Calculated properties

formula & system & theory & remark & result \\
\hline
silicon (100) surface in the 2×1 reconstruction with one chlorine atom bonded to each dimer atom & surface Si atom (bonded to Cl and 2 Si, and to Cl of the adsorbate; 1.6 Å below the adsorbate-free surface's top heavy atom) beside reacted Cl2 (split into 2 × Cl (on Si)), coverage 0.85 × 10¹⁴ cm⁻² & PBEsol ΔSCF on r2SCAN+rVV10 geometries & other products may be lower & core-level Si 2p3/2 binding energy (from the vacuum level of the adsorbate-free surface, calibrated to one measured line) 106.85 eV; core-level Si 2p3/2 binding-energy shift (relative to the substrate's own line) 1.84 eV \\
GaN(0001) surface with 3/4 of the topmost Ga atoms terminated by OH and the remaining 1/4 by H2O & Si atom (in C3H9Si; bonded to 3 C, and to O of the surface) of the adsorbed product of the step O-H* + SiMe3(NMe2) → O-SiMe3* + HNMe2, coverage 0.95 × 10¹⁴ cm⁻² & PBEsol ΔSCF on r2SCAN+rVV10 geometries & its lab check passed, but had no case like this; the slab has an unscreened polarization field; the surface is metastable, as it has a lower form; the slab's own field lowers the top's lines by roughly 0.2 eV against the substrate's; the product may have lower forms & core-level Si 2p3/2 binding energy (from the vacuum level of the adsorbate-free surface, calibrated to one measured line) 105.23 eV \\
bare NiSi(010), in the setting Pnma, whose b is the shortest axis & surface Si atom (bonded to 4 Ni, and to O of the adsorbate; 0.1 Å above the adsorbate-free surface's top heavy atom) beside intact adsorbed W(CO)6, coverage 0.89 per nm² & PBEsol ΔSCF on r2SCAN+rVV10 geometries & its lab check passed, but had no case like this; the thin slab distorts; the surface is metastable, as it has a lower form; a bond of the surface opens & core-level Si 2p3/2 binding energy (from the Fermi level, calibrated to one measured line) 99.89 eV; core-level Si 2p3/2 binding-energy shift (relative to the substrate's own line) 0.13 eV \\
OH- and H-passivated Ge(100)-2×1 (one of each per dimer, OH lining one side of the row and H the other) & Si atom (in C3H9Si; bonded to 3 C, and to O of the surface) of the adsorbed product of the step O-H* + SiMe3(NMe2) → O-SiMe3* + HNMe2, coverage 0.78 × 10¹⁴ cm⁻² & r2SCAN ΔSCF on r2SCAN+rVV10 geometries & its lab check passed, but had no case like this; the product may have lower forms & core-level Si 2p3/2 binding energy (from the vacuum level of the adsorbate-free surface, calibrated to one measured line) 105.14 eV \\